PW91 predicts that a (001)-oriented fcc Fe surface (5.2 Å thin film) (remark: not the ground state) has a magnetization M of 2.69 Bohr magnetons per atom.
HSE06@PBE predicts that Cd4ZnS3Se2 in Cm has a calculated electronic band gap of 1.57 eV.